Calculated properties

a learned potential, Reuss's bound at 300 K, on a structure that the potential relaxed and DFT didn't predicts that cubic Cu₂Hg (space group Fd3̄m) has a bulk modulus in the Reuss approximation at room temperature computed with a machine-learned force field of 100.7 GPa.
a learned potential, Reuss's bound at 300 K, on a structure that the potential relaxed and DFT didn't predicts that monoclinic V₂P₂O₇ (space group C2/c) has a bulk modulus in the Reuss approximation at room temperature computed with a machine-learned force field of 123.5 GPa.
a learned potential, Reuss's bound at 300 K, on a structure that the potential relaxed and DFT didn't gives cubic Ti₄Fe₃Ga (space group Im3̄m) a bulk modulus in the Reuss approximation at room temperature computed with a machine-learned force field of 143.5 GPa.
a learned potential, Reuss's bound at 300 K, on a structure that the potential relaxed and DFT didn't gives Li18ZnNi3Mn4(CO3)8F18 (space group P-1) a bulk modulus in the Reuss approximation at room temperature computed with a machine-learned force field of 86.9 GPa.
a learned potential, Reuss's bound at 300 K, on a structure that the potential relaxed and DFT didn't gives cubic Sc₆Fe₁₅Ga₈ (space group Fm3̄m) a bulk modulus in the Reuss approximation at room temperature computed with a machine-learned force field of 97.3 GPa.
a learned potential, Reuss's bound at 300 K, on a structure that the potential relaxed and DFT didn't predicts that cubic La₈CN₆ (space group Fm3̄m) has a bulk modulus in the Reuss approximation at room temperature computed with a machine-learned force field of 101.4 GPa.
a learned potential, Reuss's bound at 300 K, on a structure that the potential relaxed and DFT didn't predicts that cubic LaPd₃ (space group Pm3̄m) has a bulk modulus in the Reuss approximation at room temperature computed with a machine-learned force field of 119.3 GPa.
a learned potential, Reuss's bound at 300 K, on a structure that the potential relaxed and DFT didn't gives cubic Cs₂CaHgF₆ (space group Fm3̄m) a bulk modulus in the Reuss approximation at room temperature computed with a machine-learned force field of 57.3 GPa.
a learned potential, Reuss's bound at 300 K, on a structure that the potential relaxed and DFT didn't predicts that orthorhombic Fe₂Co₇Al₂B₈ (space group Immm) has a bulk modulus in the Reuss approximation at room temperature computed with a machine-learned force field of 228.4 GPa.
a learned potential, Reuss's bound at 300 K, on a structure that the potential relaxed and DFT didn't gives SiOS (space group I-43m) a bulk modulus in the Reuss approximation at room temperature computed with a machine-learned force field of 13.9 GPa.
a learned potential, Reuss's bound at 300 K, on a structure that the potential relaxed and DFT didn't predicts that cubic Sr₆Mg₂₃Ag (space group Fm3̄m) has a bulk modulus in the Reuss approximation at room temperature computed with a machine-learned force field of 28.1 GPa.
a learned potential, Reuss's bound at 300 K, on a structure that the potential relaxed and DFT didn't predicts that cubic Cs₂SrMnF₆ (space group Fm3̄m) has a bulk modulus in the Reuss approximation at room temperature computed with a machine-learned force field of 54.8 GPa.
a learned potential, Reuss's bound at 300 K, on a structure that the potential relaxed and DFT didn't gives cubic Lu₃Au₃Sb₄ (space group I4̄3d) a bulk modulus in the Reuss approximation at room temperature computed with a machine-learned force field of 95.8 GPa.
a learned potential, Reuss's bound at 300 K, on a structure that the potential relaxed and DFT didn't predicts that rhombohedral Ir₂Si₃Te₃ (space group R3̄) has a bulk modulus in the Reuss approximation at room temperature computed with a machine-learned force field of 122.0 GPa.
a learned potential, Reuss's bound at 300 K, on a structure that the potential relaxed and DFT didn't predicts that orthorhombic TiNi₄H (space group Cmmm) has a bulk modulus in the Reuss approximation at room temperature computed with a machine-learned force field of 182.5 GPa.
a learned potential, Reuss's bound at 300 K, on a structure that the potential relaxed and DFT didn't gives SrHfO3 (space group Pnma) a bulk modulus in the Reuss approximation at room temperature computed with a machine-learned force field of 164.7 GPa.
a learned potential, Reuss's bound at 300 K, on a structure that the potential relaxed and DFT didn't gives tetragonal BeGa₂O₄ (space group I4̄2d) a bulk modulus in the Reuss approximation at room temperature computed with a machine-learned force field of 150.1 GPa.
a learned potential, Reuss's bound at 300 K, on a structure that the potential relaxed and DFT didn't gives monoclinic Cu₃Mg₂TaO₆ (space group C2/m) a bulk modulus in the Reuss approximation at room temperature computed with a machine-learned force field of 118.9 GPa.
a learned potential, Reuss's bound at 300 K, on a structure that the potential relaxed and DFT didn't gives cubic La₃Se₄ (space group I4̄3d) a bulk modulus in the Reuss approximation at room temperature computed with a machine-learned force field of 70.5 GPa.
a learned potential, Reuss's bound at 300 K, on a structure that the potential relaxed and DFT didn't gives rhombohedral MoBO₃ (space group R3̄c) a bulk modulus in the Reuss approximation at room temperature computed with a machine-learned force field of 188.9 GPa.
a learned potential, Reuss's bound at 300 K, on a structure that the potential relaxed and DFT didn't predicts that cubic Ba₄Re₆O₁₉ (space group I23) has a bulk modulus in the Reuss approximation at room temperature computed with a machine-learned force field of 127.6 GPa.